r²SCAN molecular dynamics gives the recoil ejection of Cl from the surface of Si(100)-(2×1), with one Cl on each dimer atom (kick 25° from the outward normal at a random open azimuth to the Cl atom, which has 1 Cl-Si bond to the surface and is outermost, 1.18 nm² cell at 0 K, one trajectory after a recoil of 5.119 eV) a height gained by the chlorine atom after 12.07 fs of 0.54 Å, a height gained by the chlorine atom after 25.04 fs of 1.02 Å, a height gained by the chlorine atom after 44.82 fs of 1.57 Å, a height gained by the chlorine atom after 67.36 fs of 2.04 Å and a height gained by the chlorine atom after 95.19 fs of 2.52 Å.